First-principles data

DFT-r2SCAN gives a Ga atom (bonded to 4 O; to 5 O without the defect; 2.91 Å from the defect) at interstitial H (charge -1; as a hydroxyl; nearest metals Zn at 2.4 Å, Zn at 2.5 Å, Ga at 2.6 Å, Zn at 2.7 Å and Ga at 2.9 Å) in amorphous Ga-Zn-O with Ga:Zn = 1:1 (remark: not checked against measurements; a learned potential made the glass; metals trap two of the electrons; without the cell's charged background, about 0.2 eV higher per unit of positive charge; with the core hole its sign may differ) an initial-state ΔBE(Ga 1s) vs. the Ga mean in the defect-free film of 0.15 eV and a ΔE$_{B}$(Ga 1s, initial state) with respect to the same site in the defect-free cell of 0.00 eV.